FrCa2Ta3O10 [P4/mmm] was studied in r2SCAN, where its electric field gradient V_zz at Fr equals 3.65 ×10²¹ V/m², its η_Q(Fr) equals 0.00, its electric field gradient V_zz at Ca equals 1.05 ×10²¹ V/m², its η_Q(Ca) equals 0.00, its absolute value of eQV_zz/h at the calcium nucleus equals 1.04 MHz and its highest pure quadrupole resonance frequency of calcium equals 0.223 MHz.
Rb3Mo2Cl9 [P63/mmc] was studied in r2SCAN+U+rVV10, where its electric field gradient V_zz at Mo equals -0.128 ×10²¹ V/m², its η_Q(Mo) equals 0.15, its absolute value of eQV_zz/h at the molybdenum nucleus equals 0.068 MHz and its highest pure quadrupole resonance frequency of molybdenum equals 0.020 MHz.
Within r2SCAN, Cu4GaGe [Imma] is found to have an electric field gradient V_zz at Ga of -4.37 ×10²¹ V/m², a η_Q(Ga) of 0.80, an absolute value of eQV_zz/h at the gallium nucleus of 18.1 MHz, a highest pure quadrupole resonance frequency of gallium of 9.94 MHz, an electric field gradient V_zz at Ge of 10.8 ×10²¹ V/m² and a η_Q(Ge) of 0.82.
Within r2SCAN, LiSrB3S6 [Cc] is found to have an electric field gradient V_zz at Li of 0.052 ×10²¹ V/m², a η_Q(Li) of 0.75, an absolute value of eQV_zz/h at the lithium nucleus of 0.050 MHz, a highest pure quadrupole resonance frequency of lithium of 0.028 MHz, an electric field gradient V_zz at Sr of -2.59 ×10²¹ V/m² and a η_Q(Sr) of 0.69.